[r2SCAN] amorphous InGaZnO4 with a low mass density of 4.75 g cm⁻³, In atom (bonded to 4 O; to 5 O without the defect; 2.32 Å from the defect) at an O vacancy (charge +2; the missing O was bonded to 2 In and 1 Ga; nearest metals In at 2.1 Å, In at 2.3 Å, Ga at 2.7 Å, Ga at 3.3 Å and Ga at 3.9 Å) (remark: such values missed their lab check, which had only other elements; a learned potential made the glass): C_Q (e²qQ/h) of ¹¹⁵In = -304 MHz, quadrupole asymmetry parameter η = 0.69